Simulation summary

| crystal | space group | system | functional | volume [Å³/atom] |
|---|---|---|---|---|
| HgSe7TeZn7 | No. 156 | uniaxial [0001] strain of -1% | DFT-PBEsol | 23.7 |